DFT results

Task: estimate the r2SCAN meta-GGA result for a neutral V_O center (next to 2 Al) in monoclinic AlLaGeO₅ in C2/c (cell size N_atoms = 32).
Answer: calculated width of the largest electronic gap close to E$_{F}$ 2.557 eV and calculated energy gap between occupied and unoccupied states 1.644 eV

Task: estimate the HSE06 hybrid DFT result for Cr substituting for Zn in Zn2SiO4 in I-42d (1 in 12).
Answer: calculated width of the largest electronic gap close to E$_{F}$ 2.308 eV, calculated energy gap between occupied and unoccupied states 2.308 eV, total spin magnetic moment of the cell 4 μB and largest on-site spin moment 3.284 μB
Experiment gives undoped Zn2SiO4 (willemite, R-3) a band gap of 5.4 eV.

Q: What does HSE06 hybrid DFT give for thallium at the indium position in CrVO4-type InPO$_{4}$ (1/6 substitution)?
A: The calculated width of the largest electronic gap close to E$_{F}$ is 3.900 eV and the calculated energy gap between occupied and unoccupied states is 3.900 eV.
When undoped InPO4 (orthorhombic, Cmcm) is measured, the band gap is 4.5 eV.

Q: What does HSE06 hybrid DFT give for P substituting for O (5-fold site) in LaVO3 in Pnma (1 in 24) (remark: not the ground state)?
A: The calculated width of the largest electronic gap close to E$_{F}$ is 1.706 eV, the calculated energy gap between occupied and unoccupied states is 1.706 eV, the total spin magnetic moment of the cell is 15 μB and the largest on-site spin moment is 1.631 μB.
Experimentally, undoped LaVO3 (Pnma) has an optical gap of 1.0 eV (indirect absorption edge, approximate).